Q: What does PBEsol ΔSCF on r²SCAN+rVV10 geometries give for a surface Hf atom (bonded to 6 O, and to F of the adsorbate; 1.2 Å below the adsorbate-free surface's top heavy atom) beside reacted XeF2 (split into Xe (on Hf) and 2 × F (on Hf)) on HfO2(001) (monoclinic, clean surface) (θ = 0.95 nm⁻²) (remark: its lab check passed, but had no case like this; the surface is metastable, as it has a lower form; other products may be lower; less sure for a transition metal in a compound)?
A: The ΔEB(Hf 4f7/2) relative to the substrate line is -0.01 eV.